DFT results

Task: estimate the SevenNet-0 (machine-learned potential) result for Mg$_{6}$TiO$_{8}$ (Fm$\bar{3}$m) (+1.5% [001] uniaxial strain).
Answer: lowest optical phonon at the zone centre (negative if imaginary) 151.3 cm⁻¹

Q: What does DFT (PBEsol) give for Ag$_{2}$ZnSiSTe$_{3}$ (Cm) (constrained to the Ag$_{2}$CdSiSTe$_{3}$ lattice)?
A: The lowest optical phonon at the zone centre (negative if imaginary) is 39.23 cm⁻¹.

Task: estimate the r2SCAN meta-GGA result for MgZn3S4 (P-43m) (remark: doubtful: two programs disagree under PBEsol).
Answer: lowest optical phonon at the zone centre (negative if imaginary) 91.86 cm⁻¹

Q: What does SevenNet-0 (machine-learned potential) give for hexagonal close-packed aluminium?
A: The lowest optical phonon at the zone centre (negative if imaginary) is 123.1 cm⁻¹.